First-principles data

Task: estimate the r²SCAN+U result for copper iron vanadium oxide (CuFeV<sub>2</sub>O<sub>7</sub>) (space group C2).
Answer: Néel temperature T<sub>N</sub> 18 K, mean-field estimate of the ordering temperature 31 K, Curie-Weiss temperature θ<sub>CW</sub> -35 K, energy span of the magnon dispersion 3.8 meV, maximum magnon velocity 2.1 km/s and slowest spin-wave velocity v<sub>sw</sub> 0.83 km/s

Q: What does r2SCAN give for Pu<sub>3</sub>As<sub>2</sub>N<sub>2</sub> (space group C2/m)?
A: The density of states at the Fermi level with spin-orbit coupling is 0.63 per eV per atom.

Task: estimate the r2SCAN result for gadolinium iridium germanide (Gd<sub>2</sub>Ir<sub>3</sub>Ge<sub>5</sub>) (space group Ibam).
Answer: 5d-projected local density of states at the Fermi level per eV per gadolinium atom 0.40, 4f-projected local density of states at the Fermi level per eV per gadolinium atom 0.038, 5d-projected local density of states at the Fermi level per eV per iridium atom 0.33, 4s-projected local density of states at the Fermi level per eV per germanium atom 0.032 and 4p-projected local density of states at the Fermi level per eV per germanium atom 0.23

Q: What does r²SCAN+rVV10 shifted to the HSE06 gap give for cesium sodium thallium bromide (Cs<sub>2</sub>NaTl<sub>3</sub>Br<sub>6</sub>) (space group C2/m)?
A: The photon energy at which the direct absorption coefficient reaches 1 μm⁻¹ is 4.22 eV, the calculated optical absorption onset relative to E<sub>g</sub> is 0.32 eV, the photon energy at which the direct absorption coefficient reaches 10 μm⁻¹ is 4.84 eV, the linear absorption coefficient (direct transitions, 589 nm) is 0.00 per μm and the ideal solar cell efficiency for a 0.5 μm thick absorber with direct absorption only is 0.0 %.

Q: What does r2SCAN give for the Pd-Cu-Au compound PdCu<sub>2</sub>Au<sub>9</sub> (space group P4/mmm)?
A: The E<sub>f</sub> is -0.04 eV atom⁻¹.

Q: What does r2SCAN give for LaPdGe<sub>2</sub>Si (space group I4mm)?
A: The cell volume per atom is 19.6 Å³ per atom.

Task: estimate the r2SCAN result for ε-tantalum mononitride (space group P-62m).
Answer: unscreened intraband plasma energy 3.24 eV, lowest plasmon energy 0.66 eV, interband transition threshold 1.02 eV, extent of the optically clear region above the plasmon energy 0.35 eV, solar absorptance α<sub>s</sub> (opaque) 54 % and daylight transmission at 10 nm thickness 31 %

Task: estimate the r2SCAN result for the Nb-Ru-Pd compound Nb<sub>2</sub>RuPd<sub>6</sub> (space group C2/m).
Answer: minimum Nb–Ru interatomic distance 2.65 Å, minimum Nb–Pd interatomic distance 2.66 Å and shortest Pd–Pd distance 2.70 Å